DFT results

r2SCAN with HSE06 band edges run on MgAl2O4 spinel in Fd-3m, interstitial Pd (remark: a lower state may be missing; less sure for a partly filled d or f shell; an unsure finite-size correction; the host's gap may be too narrow) finished: transition level ε(+3/+2) measured from the VBM = 1.92 eV, transition level ε(+3/+2) measured down from the CBM = 5.26 eV
HISS run on monoclinic hafnium(IV) oxide in P2_1/c, no. 14, (S_O + H_i) complex, on the O site with 3 Hf neighbours at a mean 2.08 Å, net spin 1 μB at charge 0 and 0 μB at charge -1 (remark: one charge is never the lowest (negative U); the host also self-traps holes; such barriers missed their lab check, and real ones can be far lower) finished: Marcus barrier height for hole trapping at the defect with charge -1 = 0.28 eV